First-principles data

compound  space group  functional  long-wavelength refractive index  ion-clamped dielectric constant  refractive index n (λ = 589 nm)  lowest photon energy with direct absorption coefficient α_dir ≥ 1 μm⁻¹ [eV]  calculated absorption onset relative to the band gap [eV]  lowest photon energy with direct absorption coefficient α_dir ≥ 10 μm⁻¹ [eV]
K3BiSe3  P213  r2SCAN shifted to the HSE06 gap + SOC  2.26  5.12  2.56  2.51  0.03  2.58
A-site-ordered perovskite BiCu3Cr4O12  -  r2SCAN+U shifted to the HSE06 gap  3.10  9.63  3.64  1.76  0.17  1.81